1. Hf0.5Zr0.5O2:Ba,Nb (6.25 and 12.5 cat%, respectively) in the monoclinic P21/c phase, stress-free, one quasi-random Hf13Zr13Nb4Ba2O64 cell: PBEsol (remark: not checked against measurements; the monoclinic phase is strongly distorted) energy relative to the polar orthorhombic Pca2_1 phase -61.0 meV per formula unit
2. (La,P)-codoped HfO2 in the non-polar Pbcn phase, with La on 3.12% and P on 3.12% of cation sites, stress-free, one quasi-random Hf30LaPO64 cell: HSE06 on r2SCAN+rVV10 geometries (remark: not checked against measurements) energy relative to the polar orthorhombic Pca2_1 phase 3.8 meV per formula unit